| formula | space group | case | method | remark | result |
|---|---|---|---|---|---|
| MgSiO3 glass | - | one Kr atom, at one cell's bottleneck, in a ring of 4 Mg, 3 Si and 7 O atoms, centred 1.56 Å from the nearest atom of the undisturbed glass, closest contact Kr to O 2.58 Å | rev-vdW-DF2 on r²SCAN+rVV10 geometries | not checked against measurements; a learned potential made the glass; bonds of the glass change; a lower path may be missing | barrier to permeation (highest point of the easiest path through the glass, relative to the free gas) 3.78 eV; barrier to diffusion (highest point of the easiest path through the glass, relative to the lowest site) 2.72 eV |
| hydrogen interstitial (H_i) in a-In-Sn-Zn-O with In:Sn:Zn = 1:1:1 | - | Fermi level at the conduction band minimum, against ½H2 | r2SCAN meta-GGA | a learned potential made the glass; not checked against measurements; some of its traps are shallow in r2SCAN, and may ionise in a larger cell | standard deviation over sites of the formation energy (charge -1) 0.46 eV |
| Si–N bond cleavage by aqueous OH⁻ in the silicon nitride cluster model Si(OH)3-NHSiF3 | - | 3 further explicit waters, etchant at 1 mol/L, associative path | LC-ωPBE-D3(BJ)/SMD//B3LYP-D4 | this method missed its lab check | Gibbs energy of the reactant complex relative to the separated reactants (25 °C) -17.9 kJ/mol; Gibbs energy of the first transition state relative to the separated reactants (Si-O forms and H transfer, 25 °C) 44.5 kJ/mol; Gibbs energy of the intermediate relative to the separated reactants (adduct, 25 °C) 8.7 kJ/mol; Gibbs energy of the product complex relative to the separated reactants (25 °C) -30.8 kJ/mol |
| fluorinated bixbyite In2O3(111), with 3.4 F per nm² | - | ligand transfer F* + Hacac → acac* + HF, which hands acac to a top In atom (originally bonded to 3 O and 3 F), 1.78 nm² cell | r²SCAN+rVV10 | this method missed its lab check on barriers; a barrierless path may exist; a higher saddle may lie on the way; a more strongly bound state lies off this path; no saddle was found; the barrier may be largely the molecule's release from another site; the ligand ends on another atom; the reagent may bind far more strongly at the surface's O | overall barrier (largest rise from any state to a later one, desorption included) 0.73 eV |
| amorphous phase of In-Ga-Zn-O with 2:1:3 cation stoichiometry | - | O atom (bonded to 2 In and 2 Zn; 3.30 Å from the defect) at an O vacancy holding one H (charge -1; as H on metal; the missing O was bonded to 1 In and 3 Zn; nearest metals In at 1.6 Å, Zn at 2.0 Å, Zn at 2.0 Å, Zn at 2.2 Å and Zn at 3.1 Å) | r2SCAN meta-GGA | not checked against measurements; a learned potential made the glass; it may ionize in a larger cell; metals trap two of the electrons, and in HSE06 such forms are almost never as stable as charge +1; without the cell's charged background, about 0.2 eV higher per unit of positive charge; with the core hole its sign may differ | initial-state O 1s binding-energy shift (relative to its element's mean in the defect-free film) -0.34 eV; initial-state O 1s binding-energy shift (relative to the same atom without the defect) 0.01 eV |
| monoclinic HfO2(001) after amination, with bridge-bonded NH2 at 3.8 nm⁻² and bridge-bonded OH at 3.8 nm⁻² | - | surface N atom (bonded to H and 2 Hf, and to Cl of the adsorbate; level with the adsorbate-free surface's top heavy atom) beside reacted Cl2 (split into Cl (on Hf) and Cl (on N)), coverage 0.95 per nm² | PBEsol ΔSCF on r²SCAN+rVV10 geometries | its lab check passed, but had no case like this; the surface is metastable, as it has a lower form; other products may be lower | core-level N 1s binding energy (from the vacuum level of the adsorbate-free surface, calibrated to one measured line) 403.19 eV |
| alpha-quartz silica | No. 154 | Re on the Si site, charge +2, spin 1/2, about C2 symmetry, nucleus: Re with 4 O at 1.77 Å, part of the defect and with the most spin | HSE06 hybrid DFT | transition-metal guests' couplings missed their lab check; the orbital term is left out, and may be large | axial ¹⁸⁷Re hyperfine coupling b (A∥ = a + 2b) 190 MHz |
| rhombohedral perovskite lanthanum aluminate | - | Ag interstitial defect | r²SCAN with HSE06 band edges | a further charge may be stable; a lower state may be missing | highest stable charge 3 e |
| vacant N site close to the coherent, pseudomorphic Al0.5Ga0.5N/GaN(0001) interface | - | 1.0 Å into the Al0.5Ga0.5N from interface 1, the Ga face, (0001), of GaN against Al0.5Ga0.5N, at a site bonded to 1 Al + 3 Ga | HSE06 hybrid DFT | one site in one model; one charge is only metastable; this method missed its lab check | vertical level above valence band of GaN (charge 0 to -1) 4.01 eV; relaxation energy after the vertical transition (charge -1 to 0) 0.77 eV |
| Si-terminated C49-TiSi2(021) (axes a < c < b) under thermal ALD of TiSi2 with TiI4, SiHCl3 and H2 pulses in that sequence | - | doses: 10 Pa for 2 s then 100 Pa for 10 s then 100 Pa for 10 s, with 5 s purges | a mean-field microkinetic model on rev-vdW-DF2 (worse than guessing on published processes) | this model missed its lab check; some by-products' volatility is assumed; saturation is unsure, as dense layers rebuild the surface; etching; that may be false, as this functional puts deposition too far uphill | net Si growth per cycle (400 °C) -0.68 atoms/nm²; net Ti growth per cycle (400 °C) -0.34 atoms/nm² |
| amorphous phase of In-Ga-Zn-O with 1:3:6 cation stoichiometry | - | O atom (bonded to 1 Ga and 2 Zn; 3.21 Å from the defect) at interstitial H (charge +1; as a hydroxyl; nearest metals Zn at 2.3 Å, Ga at 2.5 Å, Ga at 2.6 Å, Zn at 2.7 Å and Ga at 3.1 Å) | r2SCAN meta-GGA | not checked against measurements; a learned potential made the glass; without the cell's charged background, about 0.2 eV higher per unit of positive charge; with the core hole its sign may differ | initial-state O 1s binding-energy shift (relative to its element's mean in the defect-free film) -0.29 eV; initial-state O 1s binding-energy shift (relative to the same atom without the defect) 0.11 eV |
| OH-terminated m-ZrO2(-111) (4.5 bridging OH nm⁻²) | - | N atom (in C4H12N2Zr; bonded to 2 C and Zr; accepting an H bond from O) of the adsorbed product of the step O-H* + O-Zr(NMe2)3* → (O)2Zr(NMe2)2* + HNMe2 (earlier: Zr(NMe2)4 binds at O-H and loses NMe2 as HNMe2), coverage 0.75 per nm² | r²SCAN+rVV10 | the product may have lower forms | shortest bond length N-C 1.45 Å; longest bond length N-C 1.46 Å; bond length N-Zr 2.07 Å; hydrogen-bond length from H to its acceptor (accepted from O) 2.14 Å; height above the adsorbate-free surface's top heavy atom 2.2 Å |
| H-terminated Si0.5Ge0.5(100)-(2×1) (one H per dimer atom) | - | band of the bend of GeH bonded to three Si (2 modes per cell) at the reacting site after the step Si-H* + Hf(NEtMe)4 → Si-Hf(NEtMe)3* + HNEtMe, 1.2 nm² cell | DFT (PBEsol) | not checked against measurements; one random arrangement of the alloy; the product may have lower forms | infrared intensity (per cell, field normal to the surface) 0.1 km/mol |
| an O vacancy near the interface of Al2O3 on Si(001) | - | 1.0 Å into the amorphous Al2O3 from interface 2, the lower (001) face of Si against Al2O3, at a site bonded to 2 Al + 1 Si | TASK | one site in one model; shallow levels aren't counted; a nearby site is lower; a lower state of another sort isn't counted | stable charge across the gap of Si 0.00 e |
| rutile germanium dioxide | No. 136 | vacancy on the Ge sublattice, net spin 1 μB at charge -3 and 0 μB at charge -4 | DD-r²SCAN | the carrier changes its orbital on the way; such barriers missed their lab check, and real ones can be far lower | classical capture barrier from the configuration-coordinate curves (electron capture at charge -3) 0.06 eV; Marcus capture barrier (electron capture at charge -3) 0.10 eV; Marcus capture barrier (hole capture at charge -4) 0.27 eV |
| ordered Hf0.5Zr0.5O2 | No. 7 | S on the O site, polar orthorhombic phase, Hf and Zr in alternate (001) planes, charge +1, spin 1/2, on the O site with 2 Hf and 1 Zr at a mean 2.11 Å, about C1 symmetry, nucleus: Hf with 6 O at 2.03 to 2.25 Å and 1 S at 2.37 Å, 2.37 Å from the atom with the most spin | r²SCAN on HSE06 geometries | this charge is never the stable one | net spin on the atom (in its Voronoi cell) -0.011 electrons |
| Ge(111), with one H on each top Ge atom, after replacing 7.2 H per nm² by F | - | removal of one surface atom as GeF2(g), 1.25 nm² cell | rev-vdW-DF2//r²SCAN+rVV10 | not checked against measurements; an upper bound | removal energy (at the easiest site found, with any ligands taken from the surface) 1.76 eV |
| (10-14) surface of MgCl2 | - | ligand transfer Cl* + CH3COOH → CH3COO* + HCl, which hands CH3COO to a top Mg atom (originally bonded to 5 Cl), 1.56 nm² cell | transition-state theory on ωB97M-V//r²SCAN+rVV10 | r2SCAN+rVV10 missed its lab check on barriers; the products lie above the transition state | log10 of the rate of crossing the barrier in s⁻¹ (from the gas at 1 Torr, per free site, 250 °C) 4.6; log10 of the rate of crossing the barrier in s⁻¹ (from the gas at 1 Torr, per free site, 350 °C) 4.1; log10 of the rate constant of crossing the barrier in s⁻¹ (from the adsorbed state, 150 °C) 4.8; log10 of the rate constant of crossing the barrier in s⁻¹ (from the adsorbed state, 250 °C) 6.3; log10 of the rate constant of crossing the barrier in s⁻¹ (from the adsorbed state, 350 °C) 7.4 |
| nickel disilicide | No. 225 | cleavage along the (100) plane, fluorite-type structure, cut between atomic planes 1.35 Å apart, with Si outermost on one side and Ni on the other | r2SCAN meta-GGA | - | rigid separation energy (at a rigid opening of 1.05 Å) 2.166 J/m²; rigid separation energy (at a rigid opening of 1.4 Å) 2.723 J/m²; rigid separation energy (at a rigid opening of 1.9 Å) 3.269 J/m²; rigid separation energy (at a rigid opening of 2.6 Å) 3.670 J/m²; rigid separation energy (at a rigid opening of 3.6 Å) 3.870 J/m²; rigid separation energy (rigidly separated, far apart) 3.944 J/m² |
| the gas-phase dissociation InMe2(dmp) → InMe(dmp) + CH3 | - | dmp: 3-dimethylaminopropyl | CCSD(T)//ωB97X-D3(BJ) | not checked against measurements | bond dissociation energy at 0 K 2.83 eV |
| interstitial O atom in the vicinity of the a-HfO2/a-InGaZnO4 interface | - | 0.7 Å into the amorphous InGaZnO4 from interface 2, bonded to 1 Hf + 1 In + 1 O at charge +1, bonded to 2 Hf + 1 In at charge -2 | TASK | one site in one model; the glass itself may hold the carrier; the same calculation in HSE06 missed its lab check | transition level above valence band of amorphous InGaZnO4 (+1/0) 0.79 eV |
| α-gallium nitride | - | Pd on the Ga site, charge -1, spin 1, about Cs symmetry, nucleus: Ga with 4 N at 1.91 to 1.97 Å, 3.2 Å from the atom with the most spin, mean of 2 alike | PBEsol on HSE06 geometries | - | quadrupole coupling eQVzz/h of ⁶⁹Ga -11.4 MHz; net spin on the atom (in its Voronoi cell) 0.004 electrons |
| amorphous In-Ga-Zn oxide (In:Ga:Zn = 3:1:1) | - | O atom (neighbours Ga at 1.91 Å (which has 5 O), In at 2.07 Å (5 O), In at 2.15 Å (6 O)), defect-free, quenched sample 5 | r2SCAN meta-GGA | not checked against measurements; a learned potential made the glass | initial-state O 1s binding-energy shift (relative to its element's mean in the defect-free film) -0.29 eV |
| polar Pca2₁ Hf0.5Zr0.5O2 with anion-site N at 3.12% and charge-compensating O vacancies at 1.56% of the O sites | - | (001) film at -2% biaxial strain, one quasi-random Hf16Zr16O61N2 cell, single domain, axis 1 the long one and 3 along the polarization as counted from fluorite | r²SCAN+rVV10 | not checked against measurements | elastic constant C44 90 GPa; elastic constant C55 100 GPa; elastic constant C66 140 GPa |